Formula  Symmetry  Functional  DOS within ~0.2 eV of E<sub>F</sub> [states/eV per atom]
Ta<sub>2</sub>WN<sub>3</sub>  Cm, No. 8  BEEF-vdW  0.352